compound	space group	system	theory	result
calcium hafnium nitride Ca4HfN4	P-1, no. 2	biaxial ε_∥ = +1%, (100) plane	r2SCAN meta-GGA	a-axis lattice constant 6.086 Å; unit cell dimension b 6.170 Å; lattice parameter c 9.360 Å; density 4.272 g cm⁻³; average nearest-neighbor distance 2.230 Å; smallest first-neighbour distance of nitrogen 2.052 Å
Ni2GeSi	P21/m	+1.6% biaxial strain in the (100) plane	DFT (PBEsol)	a-axis lattice constant 5.108 Å; unit cell dimension b 3.468 Å; lattice parameter c 5.730 Å; density 7.137 g cm⁻³; average nearest-neighbor distance 2.298 Å; smallest first-neighbour distance of germanium 2.339 Å